{"compound": "Cd3HgZnSe5", "space_group": "Cm, monoclinic", "method": "DFT (PBEsol)", "GH [GPa]": 17.09, "Hill-averaged Young's modulus [GPa]": 46.35, "Poisson's ratio (Voigt–Reuss–Hill average)": 0.356, "polycrystalline longitudinal sound velocity [km/s]": 3.531, "speed of sound (shear waves, polycrystal) [km/s]": 1.669}
{"compound": "Hg3GaN", "space_group": "Pm-3m, cubic", "method": "DFT (r2SCAN)", "average volume per atom [Å³/atom]": 22}
{"compound": "germanium monotelluride", "space_group": "P6_3/mmc, hexagonal", "method": "DFT (PBEsol)", "ΔEf [eV per atom]": -0.1, "lab value": "GeTe (R3m): formation enthalpy -7.8 kcal/mol (298 K)"}
{"compound": "CoNiSi4", "space_group": "R-3m, rhombohedral", "system": "+3% (0001) biaxial strain, out-of-plane dimension fixed", "method": "DFT (PBEsol)", "remark": "doubtful", "average in-plane stress (tensile positive) [GPa]": 11.09}
{"compound": "SnSrTi2O6", "space_group": "Fm-3m", "method": "MACE-MPA-0+D3(BJ) (machine-learned potential)", "remark": "without LO-TO splitting", "ω_max(Γ) [1/cm]": 822}
{"compound": "Ga2TeSe", "system": "sheet", "method": "hybrid DFT (HSE06)", "theoretical energy band gap [eV]": 2.0}
{"compound": "PbRuO4", "space_group": "Cmmm, orthorhombic", "method": "MACE-MPA-0 (machine-learned potential)", "bulk elastic modulus [GPa]": 106}
{"compound": "CdTiSb2", "space_group": "R3m, rhombohedral", "method": "DFT (PBEsol)", "average volume per atom [Å³/atom]": 25}